With DFT-r2SCAN, we obtain for orthorhombic MnTeO3 (Pnma) a volume per atom of 13 Å³/atom.

Calculations on rhombohedral Th12Gd4Ba4As19 (R3m) with r²SCAN+rVV10 yield a volume per atom of 29 Å³/atom.